First-principles data

a-GaZnO (Ga:Zn = 1:1), Zn atom (neighbours O at 1.92, 1.95, 2.02 and 2.11 Å; nearest metal Ga at 2.83 Å; 3.29 Å from the defect) at an O vacancy (charge +2; the missing O was bonded to 3 Ga; nearest metals Ga at 1.8 Å, Ga at 1.8 Å, Ga at 2.3 Å, Zn at 3.3 Å and Zn at 3.4 Å) by HSE06 on r²SCAN geometries (remark: such values missed their lab check; a learned potential made the glass; includes a lasting rearrangement of the glass) → C_Q(⁶⁷Zn) -21.6 MHz, quadrupole asymmetry parameter η 0.59
a-InZnO (In:Zn = 1:1), Zn atom (bonded to 4 O; 3.55 Å from the defect) at an O vacancy holding one H (charge -1; as H on metal; the missing O was bonded to 1 In and 3 Zn; nearest metals Zn at 2.2 Å, Zn at 2.2 Å, Zn at 2.2 Å, In at 2.3 Å and Zn at 2.7 Å) by r2SCAN (remark: such values missed their lab check; a learned potential made the glass; it may ionize in a larger cell; metals trap two of the electrons, and in HSE06 such forms are almost never as stable as charge +1) → C_Q(⁶⁷Zn) -31.5 MHz, quadrupole asymmetry parameter η 0.24
a-GaZnO (Ga:Zn = 1:2), Zn atom (bonded to 4 O at 1.91 to 2.08 Å), pristine, quenched model 6 by r²SCAN with semicore states (remark: such values missed their lab check; a learned potential made the glass) → C_Q(⁶⁷Zn) 22.8 MHz
a-InZnO (In:Zn = 2:1), Zn atom (bonded to 4 O; 3.02 Å from the defect) at an O vacancy (charge +2; the missing O was bonded to 3 In; nearest metals In at 2.1 Å, In at 2.5 Å, In at 2.8 Å, Zn at 3.0 Å and Zn at 3.3 Å) by HSE06 on r²SCAN geometries (remark: such values missed their lab check; a learned potential made the glass; includes a lasting rearrangement of the glass) → C_Q(⁶⁷Zn) 32.0 MHz
amorphous mixed oxide of indium, gallium and zinc in the atomic proportions 2:3:1, Zn atom (bonded to 4 O; to 5 O without the defect; 3.56 Å from the defect) at interstitial H (charge -1; as H on metal; nearest metals Zn at 1.6 Å, Ga at 1.7 Å, Ga at 3.2 Å, Ga at 3.5 Å and Zn at 3.6 Å) by HSE06 on r²SCAN geometries (remark: such values missed their lab check; a learned potential made the glass; usually not the lowest form at this charge) → C_Q(⁶⁷Zn) 26.4 MHz
amorphous In-Zn oxide (In:Zn = 1:2), Zn atom (bonded to 5 O at 1.98 to 2.14 Å), defect-free, quenched sample 6 by r²SCAN with semicore states (remark: such values missed their lab check; a learned potential made the glass) → C_Q(⁶⁷Zn) 12.2 MHz
a-GaZnO (Ga:Zn = 1:5), Zn atom (bonded to 4 O; 3.56 Å from the defect) at an O vacancy (charge +2; the missing O was bonded to 4 Zn; nearest metals Zn at 2.0 Å, Zn at 2.2 Å, Zn at 2.6 Å, Zn at 2.9 Å and Zn at 3.3 Å) by LAK on r²SCAN geometries (remark: such values missed their lab check; a learned potential made the glass) → C_Q(⁶⁷Zn) 22.8 MHz
amorphous mixed oxide of indium, gallium and zinc in the atomic proportions 1:3:6, Zn atom (bonded to 4 O; 2.37 Å from the defect) at an O vacancy (charge 0; the missing O was bonded to 1 Ga and 3 Zn; nearest metals Zn at 1.4 Å, Ga at 1.6 Å, Zn at 2.4 Å, Zn at 2.6 Å and Zn at 3.3 Å) by r2SCAN (remark: such values missed their lab check; a learned potential made the glass; includes a lasting rearrangement of the glass) → C_Q(⁶⁷Zn) 15.1 MHz, quadrupole asymmetry parameter η 0.53
amorphous mixed oxide of indium, gallium and zinc in the atomic proportions 2:1:2, Zn atom (bonded to 4 O; 3.40 Å from the defect) at an O vacancy holding one H (charge +1; as H on metal; the missing O was bonded to 2 In and 1 Ga; nearest metals In at 2.0 Å, Ga at 2.0 Å, In at 2.1 Å, Ga at 3.2 Å and Zn at 3.6 Å) by LAK on r²SCAN geometries (remark: such values missed their lab check; a learned potential made the glass; includes a lasting rearrangement of the glass) → C_Q(⁶⁷Zn) -20.6 MHz
InGaZnO4 quenched into the amorphous state at 270 K ps⁻¹, Zn atom (bonded to 4 O; 2.56 Å from the defect) at interstitial H (charge +1; as a hydroxyl; nearest metals Zn at 2.3 Å, Zn at 2.6 Å, In at 2.7 Å, Ga at 2.7 Å and Zn at 2.7 Å) by LAK on r²SCAN geometries (remark: such values missed their lab check; a learned potential made the glass; the sign means little, as η is near 1) → C_Q(⁶⁷Zn) 44.4 MHz
amorphous mixed oxide of indium, gallium and zinc in the atomic proportions 2:1:3, Zn atom (bonded to 4 O; to 5 O without the defect; 2.52 Å from the defect) at an O vacancy (charge 0; the missing O was bonded to 2 In, 1 Ga and 1 Zn; nearest metals In at 2.3 Å, In at 2.4 Å, Zn at 2.5 Å, Ga at 3.0 Å and Zn at 3.2 Å) by LAK on r²SCAN geometries (remark: such values missed their lab check; a learned potential made the glass) → C_Q(⁶⁷Zn) -28.8 MHz
amorphous mixed oxide of indium, gallium and zinc in the atomic proportions 1:1:4, Zn atom (bonded to 4 O; 2.54 Å from the defect) at interstitial H (charge -1; as a hydroxyl; nearest metals Zn at 2.3 Å, Zn at 2.5 Å, Zn at 2.5 Å, Zn at 2.6 Å and Zn at 2.9 Å) by HSE06 on r²SCAN geometries (remark: such values missed their lab check; a learned potential made the glass; metals trap two of the electrons, and in HSE06 such forms are almost never as stable as charge +1; includes a lasting rearrangement of the glass) → C_Q(⁶⁷Zn) -10.2 MHz
a-InZnO (In:Zn = 1:5), Zn atom (bonded to 3 O; to 4 O without the defect; 1.73 Å from the defect) at an O vacancy (charge 0; the missing O was bonded to 4 Zn; nearest metals Zn at 1.6 Å, Zn at 1.7 Å, Zn at 1.8 Å, Zn at 2.0 Å and Zn at 3.4 Å) by LAK on r²SCAN geometries (remark: such values missed their lab check; a learned potential made the glass; the sign means little, as η is near 1) → C_Q(⁶⁷Zn) -16.9 MHz
amorphous mixed oxide of indium, gallium and zinc in the atomic proportions 2:1:1, Zn atom (bonded to 4 O at 1.94 to 2.01 Å), pristine, quenched model 8 by r²SCAN with semicore states (remark: such values missed their lab check; a learned potential made the glass) → C_Q(⁶⁷Zn) -10.5 MHz
amorphous Ga-Zn oxide (Ga:Zn = 2:1), Zn atom (bonded to 3 O and 1 H; to 4 O without the defect; 1.90 Å from the defect) at an O vacancy with one H 4.1 Å away (charge -1; as H on metal; the missing O was bonded to 2 Ga and 1 Zn; the metals nearest to the vacant site are Zn at 1.3 Å, Ga at 1.4 Å, Ga at 2.5 Å, Ga at 3.3 Å and Ga at 3.7 Å) by HSE06 on r²SCAN geometries (remark: such values missed their lab check; a learned potential made the glass; metals trap two of the electrons; includes a lasting rearrangement of the glass) → C_Q(⁶⁷Zn) 37.5 MHz
a-InZnO (In:Zn = 5:1), Zn atom (neighbours O at 1.93, 2.02 and 2.08 Å; H at 1.73 Å; nearest metal In at 3.09 Å; 1.73 Å from the defect) at an O vacancy holding one H (charge +1; as H on metal; the missing O was bonded to 2 In and 2 Zn; nearest metals Zn at 1.9 Å, In at 2.2 Å, In at 2.3 Å, Zn at 2.7 Å and In at 3.8 Å) by HSE06 on r²SCAN geometries (remark: such values missed their lab check; a learned potential made the glass) → C_Q(⁶⁷Zn) -13.3 MHz, quadrupole asymmetry parameter η 0.17
a-InZnO (In:Zn = 1:3), Zn atom (bonded to 4 O; 3.53 Å from the defect) at an O vacancy (charge 0; the missing O was bonded to 1 In and 3 Zn; nearest metals Zn at 1.8 Å, Zn at 1.9 Å, In at 2.2 Å, Zn at 2.8 Å and Zn at 3.4 Å) by r2SCAN (remark: such values missed their lab check; a learned potential made the glass) → C_Q(⁶⁷Zn) 16.6 MHz, quadrupole asymmetry parameter η 0.81
amorphous mixed oxide of indium, gallium and zinc in the atomic proportions 5:1:6, Zn atom (bonded to 4 O; 2.72 Å from the defect) at interstitial H (charge -1; as H on metal; nearest metals Zn at 1.6 Å, In at 2.6 Å, Zn at 2.7 Å, Ga at 3.1 Å and Zn at 3.1 Å) by HSE06 on r²SCAN geometries (remark: such values missed their lab check; a learned potential made the glass; usually not the lowest form at this charge; includes a lasting rearrangement of the glass) → C_Q(⁶⁷Zn) 23.2 MHz
amorphous mixed oxide of indium, gallium and zinc in the atomic proportions 1:2:1, Zn atom (bonded to 4 O at 1.93 to 2.12 Å), pristine, quenched model 6 by LAK on r²SCAN geometries (remark: such values missed their lab check; a learned potential made the glass) → C_Q(⁶⁷Zn) 42.1 MHz
amorphous In-Ga-Zn oxide (In:Ga:Zn = 3:1:2), Zn atom (bonded to 4 O; 2.29 Å from the defect) at an O vacancy with one H 3.3 Å away (charge -1; as H on metal; the missing O was bonded to 3 In and 1 Zn; the metals nearest to the vacant site are In at 1.7 Å, In at 2.1 Å, In at 2.5 Å, In at 2.7 Å and Zn at 3.7 Å) by HSE06 on r²SCAN geometries (remark: such values missed their lab check; a learned potential made the glass; it may ionize in a larger cell; metals trap two of the electrons, and in HSE06 such forms are almost never as stable as charge +1) → C_Q(⁶⁷Zn) -23.2 MHz
amorphous In-Ga-Zn oxide (In:Ga:Zn = 1:1:2), Zn atom (bonded to 4 O; 3.23 Å from the defect) at an O vacancy (charge +2; the missing O was bonded to 2 In and 2 Zn; nearest metals Zn at 2.3 Å, In at 2.3 Å, In at 2.3 Å, Zn at 2.8 Å and Zn at 3.2 Å) by HSE06 on r²SCAN geometries (remark: such values missed their lab check; a learned potential made the glass; the sign means little, as η is near 1) → C_Q(⁶⁷Zn) -23.6 MHz
amorphous mixed oxide of indium, gallium and zinc in the atomic proportions 3:2:1, Zn atom (bonded to 4 O at 1.88 to 2.19 Å), pristine, quenched model 7 by LAK on r²SCAN geometries (remark: such values missed their lab check; a learned potential made the glass) → C_Q(⁶⁷Zn) 32.7 MHz
amorphous mixed oxide of indium, gallium and zinc in the atomic proportions 5:1:3, Zn atom (bonded to 5 O at 2.02 to 2.17 Å), pristine, quenched model 6 by LAK on r²SCAN geometries (remark: such values missed their lab check; a learned potential made the glass) → C_Q(⁶⁷Zn) 15.4 MHz
amorphous Ga-Zn oxide (Ga:Zn = 5:1), Zn atom (bonded to 4 O; 2.91 Å from the defect) at interstitial H (charge -1; as a hydroxyl; nearest metals Zn at 2.5 Å, Ga at 2.5 Å, Ga at 2.6 Å, Ga at 2.6 Å and Ga at 2.8 Å) by r2SCAN (remark: such values missed their lab check; a learned potential made the glass; metals trap two of the electrons) → C_Q(⁶⁷Zn) -46.9 MHz, quadrupole asymmetry parameter η 0.48